First-principles data

compound	space group	system	method	remark	result	observed
HMe-amd adsorbed on Ni-terminated δ-Ni2Si(100) (axes b < a < c)	-	HMe-amd: N,N'-dimethylacetamidine	rev-vdW-DF2	this method missed its lab check	Ead (negative = bound) -1.99 eV; E_form (ref. CH4(g), NH3(g), H2(g)) 2.56 eV	-
β-silicon nitride	P63/m	P_Si center, net charge +1 e	r2SCAN meta-GGA	such values missed their lab check; the frozen core may make Si's shifts 10 to 20% too large	initial-state Si 2p core-level binding-energy shift relative to the perfect crystal, averaged over 2 atoms 2.9 Å from the defect center 0.72 eV; initial-state Si 2p core-level binding-energy shift relative to the perfect crystal, averaged over 4 atoms 3.0 Å from the defect center 0.70 eV; initial-state Si 2p core-level binding-energy shift relative to the perfect crystal, averaged over 2 atoms 3.1 Å from the defect center 0.70 eV	-
clean TiN(100) surface	-	reaction InMe3 → C3H8In* + H* (by C-H scission, on the surface's metal atoms; InMe3 = trimethylindium), 1.16 nm² surface unit cell, gas-phase pressure of 10 Pa	transition-state theory on r2SCAN+rVV10	this method missed its lab check on sticking probabilities; assumes that the H is carried off; with estimated vibrations	log10 of the net rate per site in s⁻¹ at 150 °C, ignoring competing reactions -7.4; log10 of the net rate per site in s⁻¹ at 250 °C, ignoring competing reactions -4.3; log10 of the net rate per site in s⁻¹ at 350 °C, ignoring competing reactions -3.8; log10 of the net rate per site in s⁻¹ at 450 °C, ignoring competing reactions -3.4	-
the reaction MoF6* + AlH2* → MoF5* + AlH2F* on Mo(110)	-	-	r2SCAN+rVV10//rev-vdW-DF2	this method puts whole depositions too far uphill; an adsorbed state has a lower form, perhaps behind a barrier	ΔE_rxn (species adsorbed separately) -2.71 eV	-
SiMe3(OEt) adsorbed on α-cristobalite SiO2(101) with 2.4 OSiMe3 and 2.4 OH per nm²	-	0.61 intact molecules per nm²	RPBE-D3//r2SCAN+rVV10	not checked against measurements; distant slab atoms move, so it may depend on the cell's size; one of several forms of this termination	energy of adsorption, negative when adsorption is favorable -0.56 eV	-
silicon (Si)	Fd-3m	aluminum replacing silicon at the intrinsic stacking fault on the (111) plane, charge q = -1, vs. the same site in the bulk crystal	HSE06 on r2SCAN geometries (VASP)	not checked against measurements	site energy at 0.4 Å from the fault center (hexagonal stacking) -0.053 eV; site energy at 2.8 Å from the fault center (hexagonal stacking) -0.037 eV	-
Co(CH3N(CH3)CH2CHN(CH3)CH3)Cl adsorbed on Co(0001)	-	-	rev-vdW-DF2	this method missed its lab check	formation energy w.r.t. Co(s) + CH4(g) + NH3(g) + HCl(g) + H2(g) 4.16 eV	-
interstitial O in amorphous In-Ga-Zn oxide (In:Ga:Zn = 3:1:2)	-	Fermi level at the conduction band minimum, against ½O2	DD-PBE0	a learned potential made the glass; not checked against measurements, and a related check on crystals missed	root-mean-square deviation of the formation energy from its site average, charge 0 0.25 eV; root-mean-square deviation of the formation energy from its site average, charge -2 0.27 eV	-
tantalum disilicide (TaSi2)	P6422	(10-12) face, outer planes as cut: Si2/Si/TaSi/Ta at depths of 0.0/0.5/0.9/1.3 Å	r2SCAN+rVV10//rev-vdW-DF2	not checked against measurements	specific surface energy (at mid-range chemical potentials) 2.22 J/m2	-
free-standing (110) slab of cubic (Fm-3m) HfO2 with 7 cation layers	-	pristine surface, fixed symmetry	one-shot HSE06 on r2SCAN+rVV10 orbitals and geometries	not checked against measurements; keeps its phase only while its symmetry is held; the k-mesh can miss a band edge	VBM depth below the mean vacuum level of the two faces 5.81 eV; depth of the conduction band minimum below the vacuum level, averaged over both faces 1.23 eV; calculated E_gap (counting any surface states) 4.58 eV	-
4H-silicon carbide	-	Be_C center, at a cubic (k) C lattice site, total spin moment 2 μB in the 0 charge state and 1 μB in the -1 charge state	r2SCAN meta-GGA	the same atoms are lower as another defect; the spin is unsure; this method missed its lab check	acceptor level (-1/0) above Ev 1.31 eV; acceptor level (-1/0) below Ec 1.29 eV	SiC (6H, P63mc): defect level above the valence band = 320 meV (for Be, acceptor); SiC (phase not stated): defect level above the valence band = 0.42 eV (8e+16 carriers per cm³, for Be, 100 to 400 K, acceptor, electrical measurements)
monoclinic zirconium oxide	P21/c	nearest-neighbor Si_Zr–N_O pair, charge -1, on the O site with 4 Zr at 2.15 to 2.27 Å, atom: Zr with 6 O at 2.09 to 2.24 Å and 1 N at 2.28 Å, 2.3 Å from the defect	r2SCAN ΔSCF	such values missed their lab check, which had only other elements	ΔEB(Zr 3d) relative to the perfect crystal -0.43 eV; Zr 3d initial-state CLS vs. defect-free bulk -0.34 eV; final-state term of the Zr 3d CLS (referenced to the defect-free bulk) -0.09 eV	-
a (001) superlattice of anatase TiO2 and HfO2	-	1 and 1 cation planes in turn, stress-free, space group C2, the ideal anatase cell's axes a ≤ b, single domain at 0 K and fixed strain	r2SCAN+rVV10 with PBEsol's Born charges and ε∞	this method missed its lab check; the cell is polar, so this may be a frozen ferroelectric's response	mean out-of-plane relative permittivity over a field sweep of ±1 MV cm⁻¹ 22.9; induced dipole moment per unit volume perpendicular to the layers at 1 MV/cm 1.94 μC cm⁻²; energy storage density (ESD) for a cross-plane field of 1 MV/cm 0.97 J/cm³	-
bare W(110) versus amorphous SiO2 with 4.1 OH per nm²	-	initial uptake of (cyclopentadienyl)tris(dimethylamido)hafnium after the inhibitor benzotriazole (100 Pa; a layer with a one-molecule gap in each cell wherever it stays), precursor at 10 Pa	transition-state theory on r2SCAN+rVV10 (no better than guessing on published processes)	this method missed its lab check on sticking probabilities; first steps on ideal surfaces, not a film's selectivity; one patch of a glass that a learned potential made; the slab has a lower form; this approach missed its lab check on selectivity; uptake on SiO2 is rough; uptake on W(110) may be too high	log10 of the relative uptake rate on W(110) versus SiO2 at 150 °C 0.0; log10 of the relative uptake rate on W(110) versus SiO2 at 250 °C 1.4; log10 of the relative uptake rate on W(110) versus SiO2 at 350 °C 2.3	-
AlHCl2 adsorbed on W(110)	-	-	rev-vdW-DF2	-	ΔZPVE on adsorption 0.03 eV; net QTAIM charge on the adsorbate -0.42 e; adsorption-induced work function change at a coverage of one adsorbate per 1.14 nm² 0.28 eV; highest-frequency harmonic mode of the adsorbate 1522 1/cm	-
beta-gallia	C2/m	N_O center, charge -1, at a 4-fold site of O, Cs symmetry, local vibrational mode: the only one, mainly a stretch of Ga-N	HSE06 at r2SCAN's lattice	its lab check passed, but had no case like this; may lie within the host's longitudinal optical band	harmonic wavenumber 844 1/cm	-